DFT results

Task: estimate the AMSET (r²SCAN's bands fitted to HSE06's, with spin-orbit coupling) result for CdInGaSnO₆ (R3) (temperature: 300, bands: hse06, carriers: electrons, doping: 19).
Answer: AMSET-predicted Seebeck coefficient α at 300 K for 10¹⁹ cm⁻³ electron doping -101 μV/K, maximum n-type power factor at 300 K (AMSET) 3.5 μW/(cm K²), (S²σ)_max along the best-performing axis (n-type, T = 300 K, AMSET) 3.6 μW/(cm K²), ratio of the maximum n-type power factor along the best axis to the worst-axis power factor at the same carrier concentration (AMSET, 300 K) 1.1 and peak n-type ZT at 300 K with an assumed lattice thermal conductivity 0.09

Task: estimate the AMSET without the carriers' screening of phonons (r²SCAN's bands fitted to HSE06's, with spin-orbit coupling) result for In₂S₃ (P3₁12) (temperature: 300, bands: hse06, carriers: electrons, doping: 19).
Answer: AMSET-predicted Seebeck coefficient α at 300 K for 10¹⁹ cm⁻³ electron doping -265 μV/K, maximum n-type power factor at 300 K (AMSET) 3.2 μW/(cm K²), (S²σ)_max along the best-performing axis (n-type, T = 300 K, AMSET) 3.3 μW/(cm K²), ratio of the maximum n-type power factor along the best axis to the worst-axis power factor at the same carrier concentration (AMSET, 300 K) 1.1 and peak n-type ZT at 300 K with an assumed lattice thermal conductivity 0.09

Q: What does AMSET without the carriers' screening of phonons (r²SCAN's bands fitted to HSE06's, with spin-orbit coupling) give for La₃Au₃Sb₄ (I4̄3d) (temperature: 300, bands: hse06, carriers: electrons, doping: 19)?
A: The AMSET-predicted Seebeck coefficient α at 300 K for 10¹⁹ cm⁻³ electron doping is -214 μV/K, the maximum n-type power factor at 300 K (AMSET) is 32.4 μW/(cm K²), the (S²σ)_max along the best-performing axis (n-type, T = 300 K, AMSET) is 32.4 μW/(cm K²), the ratio of the maximum n-type power factor along the best axis to the worst-axis power factor at the same carrier concentration (AMSET, 300 K) is 1.0 and the peak n-type ZT at 300 K with an assumed lattice thermal conductivity is 0.52.

Q: What does AMSET without the carriers' screening of phonons (r²SCAN's bands fitted to HSE06's, with spin-orbit coupling) give for Sr₂CuBi (Fm3̄m) (temperature: 300, bands: hse06, carriers: electrons, doping: 19)?
A: The AMSET-predicted Seebeck coefficient α at 300 K for 10¹⁹ cm⁻³ electron doping is -311 μV/K and the ratio of the maximum n-type power factor along the best axis to the worst-axis power factor at the same carrier concentration (AMSET, 300 K) is 1.0.

Q: What does AMSET without the carriers' screening of phonons (r²SCAN's bands fitted to HSE06's, with spin-orbit coupling) give for KGeSb (R3m) (temperature: 300, bands: hse06, carriers: electrons, doping: 19)?
A: The AMSET-predicted Seebeck coefficient α at 300 K for 10¹⁹ cm⁻³ electron doping is -296 μV/K, the maximum n-type power factor at 300 K (AMSET) is 38.5 μW/(cm K²), the (S²σ)_max along the best-performing axis (n-type, T = 300 K, AMSET) is 48.9 μW/(cm K²), the ratio of the maximum n-type power factor along the best axis to the worst-axis power factor at the same carrier concentration (AMSET, 300 K) is 2.8 and the peak n-type ZT at 300 K with an assumed lattice thermal conductivity is 0.74.

Task: estimate the AMSET (r²SCAN's bands fitted to HSE06's, with spin-orbit coupling) result for TlAlO₃ (Pnma) (temperature: 300, bands: hse06, carriers: electrons, doping: 19).
Answer: AMSET-predicted Seebeck coefficient α at 300 K for 10¹⁹ cm⁻³ electron doping -110 μV/K, maximum n-type power factor at 300 K (AMSET) 3.5 μW/(cm K²), (S²σ)_max along the best-performing axis (n-type, T = 300 K, AMSET) 3.9 μW/(cm K²), ratio of the maximum n-type power factor along the best axis to the worst-axis power factor at the same carrier concentration (AMSET, 300 K) 1.2 and peak n-type ZT at 300 K with an assumed lattice thermal conductivity 0.09

Q: What does AMSET without the carriers' screening of phonons (r²SCAN's bands fitted to HSE06's, with spin-orbit coupling) give for Cu₆HgTi₂Se₈ (P4̄m2) (temperature: 300, bands: hse06, carriers: electrons, doping: 19)?
A: The AMSET-predicted Seebeck coefficient α at 300 K for 10¹⁹ cm⁻³ electron doping is -518 μV/K, the maximum n-type power factor at 300 K (AMSET) is 0.3 μW/(cm K²), the (S²σ)_max along the best-performing axis (n-type, T = 300 K, AMSET) is 0.6 μW/(cm K²), the ratio of the maximum n-type power factor along the best axis to the worst-axis power factor at the same carrier concentration (AMSET, 300 K) is 3.7 and the peak n-type ZT at 300 K with an assumed lattice thermal conductivity is 0.01.

Task: estimate the AMSET without the carriers' screening of phonons (r²SCAN's bands fitted to HSE06's, with spin-orbit coupling) result for KSnSb (P6₃mc) (temperature: 300, bands: hse06, carriers: electrons, doping: 19).
Answer: AMSET-predicted Seebeck coefficient α at 300 K for 10¹⁹ cm⁻³ electron doping -290 μV/K, maximum n-type power factor at 300 K (AMSET) 32.4 μW/(cm K²), (S²σ)_max along the best-performing axis (n-type, T = 300 K, AMSET) 39.2 μW/(cm K²), ratio of the maximum n-type power factor along the best axis to the worst-axis power factor at the same carrier concentration (AMSET, 300 K) 2.1 and peak n-type ZT at 300 K with an assumed lattice thermal conductivity 0.64

Q: What does AMSET without the carriers' screening of phonons (r²SCAN's bands fitted to HSE06's, with spin-orbit coupling) give for SbAs (Pnma) (temperature: 300, bands: hse06, carriers: electrons, doping: 19)?
A: The AMSET-predicted Seebeck coefficient α at 300 K for 10¹⁹ cm⁻³ electron doping is -201 μV/K.

Task: estimate the AMSET (r²SCAN's bands fitted to HSE06's, with spin-orbit coupling) result for corundum-type Ga₂O₃ (temperature: 300, bands: hse06, carriers: electrons, doping: 19).
Answer: AMSET-predicted Seebeck coefficient α at 300 K for 10¹⁹ cm⁻³ electron doping -109 μV/K, maximum n-type power factor at 300 K (AMSET) 4.2 μW/(cm K²), (S²σ)_max along the best-performing axis (n-type, T = 300 K, AMSET) 4.2 μW/(cm K²), ratio of the maximum n-type power factor along the best axis to the worst-axis power factor at the same carrier concentration (AMSET, 300 K) 1.0 and peak n-type ZT at 300 K with an assumed lattice thermal conductivity 0.12

Task: estimate the AMSET without the carriers' screening of phonons (r²SCAN's bands fitted to HSE06's, with spin-orbit coupling) result for LaIr₄Sn₂GeSb₉ (P1) (temperature: 300, bands: hse06, carriers: electrons, doping: 19).
Answer: AMSET-predicted Seebeck coefficient α at 300 K for 10¹⁹ cm⁻³ electron doping -349 μV/K, maximum n-type power factor at 300 K (AMSET) 30.3 μW/(cm K²), (S²σ)_max along the best-performing axis (n-type, T = 300 K, AMSET) 40.1 μW/(cm K²), ratio of the maximum n-type power factor along the best axis to the worst-axis power factor at the same carrier concentration (AMSET, 300 K) 2.6 and peak n-type ZT at 300 K with an assumed lattice thermal conductivity 0.50

Q: What does AMSET without the carriers' screening of phonons (r²SCAN's bands fitted to HSE06's, with spin-orbit coupling) give for TlInSe₂ (R3m) (temperature: 300, bands: hse06, carriers: electrons, doping: 19)?
A: The AMSET-predicted Seebeck coefficient α at 300 K for 10¹⁹ cm⁻³ electron doping is -235 μV/K, the maximum n-type power factor at 300 K (AMSET) is 13.2 μW/(cm K²), the (S²σ)_max along the best-performing axis (n-type, T = 300 K, AMSET) is 16.2 μW/(cm K²), the ratio of the maximum n-type power factor along the best axis to the worst-axis power factor at the same carrier concentration (AMSET, 300 K) is 1.4 and the peak n-type ZT at 300 K with an assumed lattice thermal conductivity is 0.24.

Q: What does AMSET without the carriers' screening of phonons (r²SCAN's bands fitted to HSE06's, with spin-orbit coupling) give for marcasite-type RuTe2 (Pnnm) (temperature: 300, bands: hse06, carriers: electrons, doping: 19)?
A: The AMSET-predicted Seebeck coefficient α at 300 K for 10¹⁹ cm⁻³ electron doping is -272 μV/K, the maximum n-type power factor at 300 K (AMSET) is 35.5 μW/(cm K²), the (S²σ)_max along the best-performing axis (n-type, T = 300 K, AMSET) is 42.3 μW/(cm K²), the ratio of the maximum n-type power factor along the best axis to the worst-axis power factor at the same carrier concentration (AMSET, 300 K) is 1.5 and the peak n-type ZT at 300 K with an assumed lattice thermal conductivity is 0.36.

Task: estimate the AMSET without the carriers' screening of phonons (r²SCAN's bands fitted to HSE06's, with spin-orbit coupling) result for In2Te4S (P-1) (temperature: 300, bands: hse06, carriers: electrons, doping: 19).
Answer: AMSET-predicted Seebeck coefficient α at 300 K for 10¹⁹ cm⁻³ electron doping -163 μV/K, maximum n-type power factor at 300 K (AMSET) 5.8 μW/(cm K²), (S²σ)_max along the best-performing axis (n-type, T = 300 K, AMSET) 9.8 μW/(cm K²), ratio of the maximum n-type power factor along the best axis to the worst-axis power factor at the same carrier concentration (AMSET, 300 K) 3.5 and peak n-type ZT at 300 K with an assumed lattice thermal conductivity 0.16

Q: What does AMSET without the carriers' screening of phonons (r²SCAN's bands fitted to HSE06's, with spin-orbit coupling) give for BaZrN₂ (P4/nmm) (temperature: 300, bands: hse06, carriers: electrons, doping: 19)?
A: The AMSET-predicted Seebeck coefficient α at 300 K for 10¹⁹ cm⁻³ electron doping is -216 μV/K, the maximum n-type power factor at 300 K (AMSET) is 3.4 μW/(cm K²), the (S²σ)_max along the best-performing axis (n-type, T = 300 K, AMSET) is 5.0 μW/(cm K²), the ratio of the maximum n-type power factor along the best axis to the worst-axis power factor at the same carrier concentration (AMSET, 300 K) is 1000 and the peak n-type ZT at 300 K with an assumed lattice thermal conductivity is 0.10.

Q: What does AMSET (r²SCAN's bands fitted to HSE06's, with spin-orbit coupling) give for B₂O₃ (Cmcm)?
A: The AMSET-predicted Seebeck coefficient α at 300 K for 10¹⁹ cm⁻³ electron doping is -367 μV/K, the Fröhlich scattering rate for electrons in the pristine material at 300 K is 16.2 per ps and the AMSET n-type conductivity at 300 K for n = 10¹⁹ cm⁻³ is 26 S/cm.

Q: What does AMSET without the carriers' screening of phonons (r²SCAN's bands fitted to HSE06's, with spin-orbit coupling) give for Mg3Sb2 (P213) (temperature: 300, bands: hse06, carriers: electrons, doping: 19)?
A: The AMSET-predicted Seebeck coefficient α at 300 K for 10¹⁹ cm⁻³ electron doping is -428 μV/K, the maximum n-type power factor at 300 K (AMSET) is 32.7 μW/(cm K²), the (S²σ)_max along the best-performing axis (n-type, T = 300 K, AMSET) is 32.7 μW/(cm K²), the ratio of the maximum n-type power factor along the best axis to the worst-axis power factor at the same carrier concentration (AMSET, 300 K) is 1.0 and the peak n-type ZT at 300 K with an assumed lattice thermal conductivity is 0.70.

Task: estimate the AMSET without the carriers' screening of phonons (r²SCAN's bands fitted to HSE06's, with spin-orbit coupling) result for Li₃Hf₂Zr₂Ni₄In₃Pb (Cm) (temperature: 300, bands: hse06, carriers: electrons, doping: 19).
Answer: AMSET-predicted Seebeck coefficient α at 300 K for 10¹⁹ cm⁻³ electron doping -382 μV/K, maximum n-type power factor at 300 K (AMSET) 54.6 μW/(cm K²), (S²σ)_max along the best-performing axis (n-type, T = 300 K, AMSET) 60.4 μW/(cm K²), ratio of the maximum n-type power factor along the best axis to the worst-axis power factor at the same carrier concentration (AMSET, 300 K) 1.3 and peak n-type ZT at 300 K with an assumed lattice thermal conductivity 0.93

Task: estimate the AMSET without the carriers' screening of phonons (r²SCAN's bands fitted to HSE06's, with spin-orbit coupling) result for CsInTe₂ (I4̄2d) (temperature: 300, bands: hse06, carriers: electrons, doping: 19).
Answer: AMSET-predicted Seebeck coefficient α at 300 K for 10¹⁹ cm⁻³ electron doping -166 μV/K, maximum n-type power factor at 300 K (AMSET) 1.4 μW/(cm K²), (S²σ)_max along the best-performing axis (n-type, T = 300 K, AMSET) 1.5 μW/(cm K²), ratio of the maximum n-type power factor along the best axis to the worst-axis power factor at the same carrier concentration (AMSET, 300 K) 1.6 and peak n-type ZT at 300 K with an assumed lattice thermal conductivity 0.04

Task: estimate the AMSET, without screening, in r²SCAN with spin-orbit coupling result for InAlSb2 (I-42d) (temperature: 300, carriers: electrons, doping: 19).
Answer: AMSET-predicted Seebeck coefficient α at 300 K for 10¹⁹ cm⁻³ electron doping -169 μV/K

Q: What does AMSET without the carriers' screening of phonons (r²SCAN's bands fitted to HSE06's, with spin-orbit coupling) give for NaInTe₂ (I4̄2d) (temperature: 300, bands: hse06, carriers: electrons, doping: 19)?
A: The AMSET-predicted Seebeck coefficient α at 300 K for 10¹⁹ cm⁻³ electron doping is -131 μV/K, the maximum n-type power factor at 300 K (AMSET) is 2.0 μW/(cm K²), the (S²σ)_max along the best-performing axis (n-type, T = 300 K, AMSET) is 2.1 μW/(cm K²), the ratio of the maximum n-type power factor along the best axis to the worst-axis power factor at the same carrier concentration (AMSET, 300 K) is 1.2 and the peak n-type ZT at 300 K with an assumed lattice thermal conductivity is 0.06.

Task: estimate the AMSET (r²SCAN's bands fitted to HSE06's, with spin-orbit coupling) result for spinel CdGa2O4 (Fd-3m) (temperature: 300, bands: hse06, carriers: electrons, doping: 19).
Answer: AMSET-predicted Seebeck coefficient α at 300 K for 10¹⁹ cm⁻³ electron doping -115 μV/K, maximum n-type power factor at 300 K (AMSET) 3.8 μW/(cm K²), (S²σ)_max along the best-performing axis (n-type, T = 300 K, AMSET) 3.8 μW/(cm K²), ratio of the maximum n-type power factor along the best axis to the worst-axis power factor at the same carrier concentration (AMSET, 300 K) 1.0 and peak n-type ZT at 300 K with an assumed lattice thermal conductivity 0.10

Task: estimate the AMSET without the carriers' screening of phonons (r²SCAN's bands fitted to HSE06's, with spin-orbit coupling) result for AcAs (Fm3̄m) (temperature: 300, bands: hse06, carriers: electrons, doping: 19).
Answer: AMSET-predicted Seebeck coefficient α at 300 K for 10¹⁹ cm⁻³ electron doping -200 μV/K, maximum n-type power factor at 300 K (AMSET) 12.9 μW/(cm K²), (S²σ)_max along the best-performing axis (n-type, T = 300 K, AMSET) 12.9 μW/(cm K²), ratio of the maximum n-type power factor along the best axis to the worst-axis power factor at the same carrier concentration (AMSET, 300 K) 1.0 and peak n-type ZT at 300 K with an assumed lattice thermal conductivity 0.30

Q: What does AMSET without the carriers' screening of phonons (r²SCAN's bands fitted to HSE06's, with spin-orbit coupling) give for CuSeCl₅ (C2) (temperature: 300, bands: hse06, carriers: electrons, doping: 19)?
A: The AMSET-predicted Seebeck coefficient α at 300 K for 10¹⁹ cm⁻³ electron doping is -425 μV/K, the maximum n-type power factor at 300 K (AMSET) is 9.0 μW/(cm K²), the (S²σ)_max along the best-performing axis (n-type, T = 300 K, AMSET) is 26.8 μW/(cm K²), the ratio of the maximum n-type power factor along the best axis to the worst-axis power factor at the same carrier concentration (AMSET, 300 K) is 390.5 and the peak n-type ZT at 300 K with an assumed lattice thermal conductivity is 0.23.

Q: What does AMSET without the carriers' screening of phonons (r²SCAN's bands fitted to HSE06's, with spin-orbit coupling) give for HgTe₆ (C2) (temperature: 300, bands: hse06, carriers: electrons, doping: 19)?
A: The AMSET-predicted Seebeck coefficient α at 300 K for 10¹⁹ cm⁻³ electron doping is -329 μV/K, the maximum n-type power factor at 300 K (AMSET) is 41.9 μW/(cm K²), the (S²σ)_max along the best-performing axis (n-type, T = 300 K, AMSET) is 72.6 μW/(cm K²), the ratio of the maximum n-type power factor along the best axis to the worst-axis power factor at the same carrier concentration (AMSET, 300 K) is 3.6 and the peak n-type ZT at 300 K with an assumed lattice thermal conductivity is 0.64.

Q: What does AMSET without the carriers' screening of phonons (r²SCAN's bands fitted to HSE06's, with spin-orbit coupling) give for NaSr₂Zr₂TaN₆ (C2/m) (temperature: 300, bands: hse06, carriers: electrons, doping: 19)?
A: The AMSET-predicted Seebeck coefficient α at 300 K for 10¹⁹ cm⁻³ electron doping is -135 μV/K, the maximum n-type power factor at 300 K (AMSET) is 2.9 μW/(cm K²), the (S²σ)_max along the best-performing axis (n-type, T = 300 K, AMSET) is 5.9 μW/(cm K²), the ratio of the maximum n-type power factor along the best axis to the worst-axis power factor at the same carrier concentration (AMSET, 300 K) is 1.3 and the peak n-type ZT at 300 K with an assumed lattice thermal conductivity is 0.09.

Task: estimate the AMSET without the carriers' screening of phonons (r²SCAN's bands fitted to HSE06's, with spin-orbit coupling) result for Sr₃Hg₃Sb₄ (I4̄3d) (temperature: 300, bands: hse06, carriers: electrons, doping: 19).
Answer: AMSET-predicted Seebeck coefficient α at 300 K for 10¹⁹ cm⁻³ electron doping -213 μV/K, maximum n-type power factor at 300 K (AMSET) 46.6 μW/(cm K²), (S²σ)_max along the best-performing axis (n-type, T = 300 K, AMSET) 46.6 μW/(cm K²), ratio of the maximum n-type power factor along the best axis to the worst-axis power factor at the same carrier concentration (AMSET, 300 K) 1.0 and peak n-type ZT at 300 K with an assumed lattice thermal conductivity 0.80

Task: estimate the AMSET without the carriers' screening of phonons (r²SCAN's bands fitted to HSE06's, with spin-orbit coupling) result for Be₃P₂ (I4̄2d) (temperature: 300, bands: hse06, carriers: electrons, doping: 19).
Answer: AMSET-predicted Seebeck coefficient α at 300 K for 10¹⁹ cm⁻³ electron doping -140 μV/K, maximum n-type power factor at 300 K (AMSET) 6.0 μW/(cm K²), (S²σ)_max along the best-performing axis (n-type, T = 300 K, AMSET) 7.6 μW/(cm K²), ratio of the maximum n-type power factor along the best axis to the worst-axis power factor at the same carrier concentration (AMSET, 300 K) 2.7 and peak n-type ZT at 300 K with an assumed lattice thermal conductivity 0.17

Task: estimate the AMSET without the carriers' screening of phonons (r²SCAN's bands fitted to HSE06's, with spin-orbit coupling) result for Ba₂CuBi (Fm3̄m) (temperature: 300, bands: hse06, carriers: electrons, doping: 19).
Answer: AMSET-predicted Seebeck coefficient α at 300 K for 10¹⁹ cm⁻³ electron doping -284 μV/K, maximum n-type power factor at 300 K (AMSET) 70.1 μW/(cm K²), (S²σ)_max along the best-performing axis (n-type, T = 300 K, AMSET) 70.1 μW/(cm K²), ratio of the maximum n-type power factor along the best axis to the worst-axis power factor at the same carrier concentration (AMSET, 300 K) 1.0 and peak n-type ZT at 300 K with an assumed lattice thermal conductivity 1.10

Task: estimate the AMSET without the carriers' screening of phonons (r²SCAN's bands fitted to HSE06's, with spin-orbit coupling) result for Li₃Zr₄Ni₄In₃Pb (R3m) (temperature: 300, bands: hse06, carriers: electrons, doping: 19).
Answer: AMSET-predicted Seebeck coefficient α at 300 K for 10¹⁹ cm⁻³ electron doping -353 μV/K, maximum n-type power factor at 300 K (AMSET) 49.5 μW/(cm K²), (S²σ)_max along the best-performing axis (n-type, T = 300 K, AMSET) 49.7 μW/(cm K²), ratio of the maximum n-type power factor along the best axis to the worst-axis power factor at the same carrier concentration (AMSET, 300 K) 1.0 and peak n-type ZT at 300 K with an assumed lattice thermal conductivity 0.70

Q: What does AMSET (r²SCAN's bands fitted to HSE06's, without spin-orbit coupling) give for Zn₄GeO₆ (I4̄2d) (temperature: 300, bands: hse06, carriers: electrons, doping: 19)?
A: The AMSET-predicted Seebeck coefficient α at 300 K for 10¹⁹ cm⁻³ electron doping is -143 μV/K, the maximum n-type power factor at 300 K (AMSET) is 3.6 μW/(cm K²), the (S²σ)_max along the best-performing axis (n-type, T = 300 K, AMSET) is 3.7 μW/(cm K²), the ratio of the maximum n-type power factor along the best axis to the worst-axis power factor at the same carrier concentration (AMSET, 300 K) is 1.0 and the peak n-type ZT at 300 K with an assumed lattice thermal conductivity is 0.09.

Q: What does AMSET without the carriers' screening of phonons (r²SCAN's bands fitted to HSE06's, with spin-orbit coupling) give for TlInSeS (R3m) (temperature: 300, bands: hse06, carriers: electrons, doping: 19)?
A: The AMSET-predicted Seebeck coefficient α at 300 K for 10¹⁹ cm⁻³ electron doping is -204 μV/K, the maximum n-type power factor at 300 K (AMSET) is 7.6 μW/(cm K²), the (S²σ)_max along the best-performing axis (n-type, T = 300 K, AMSET) is 10.5 μW/(cm K²), the ratio of the maximum n-type power factor along the best axis to the worst-axis power factor at the same carrier concentration (AMSET, 300 K) is 1.7 and the peak n-type ZT at 300 K with an assumed lattice thermal conductivity is 0.18.